Computed values

Compound & Case & Theory & Remark & Eem^vert (e⁻ capture, initial q = 0) [eV] & Vertical electron photoionization energy of the defect in charge state -1 [eV] & Vertical optical emission energy, defect to valence band, charge -1 before capture [eV] & Vertical photoionization energy for hole emission from charge state 0 [eV] \\
\hline
zinc blende Si0.5Ge0.5 & vacant Si site neighboring H in an interstitial position (Vac_{Si}–H_{i}), ordered alloy, total magnetic moment 1 μB for q = 0 and 2 μB for q = -1 & r²SCAN & the spin is unsure; such energies were too low in their lab check & 0.40 & 0.56 & 0.22 & 0.37 \\